- β-AuSe in C2/m: Boltzmann equation in r²SCAN+rVV10 (remark: without scattering by electrons) ratio of maximum to minimum directional lattice thermal conductivity at 300 K from the Boltzmann transport equation with the r2SCAN functional 7.22, minimum over directions of the lattice thermal conductivity (LTC) at 300 K using r²SCAN with a dispersion correction 1.79 W m⁻¹ K⁻¹, average κL at 300 K (BTE, r2SCAN) 6.94 W m⁻¹ K⁻¹
- orthorhombic Sc2InO in Cmcm, orthorhombic: Boltzmann equation in r²SCAN (remark: without scattering by electrons; metallic, and in good metals electrons carry most of the heat; the lattice part leaves out scattering by electrons, so may be too high) ratio of maximum to minimum directional lattice thermal conductivity at 300 K from the Boltzmann transport equation with the r2SCAN functional 2.91, lowest directional κL at 300 K (r2SCAN) 4.74 W m⁻¹ K⁻¹, average κL at 300 K (BTE, r2SCAN) 10.41 W m⁻¹ K⁻¹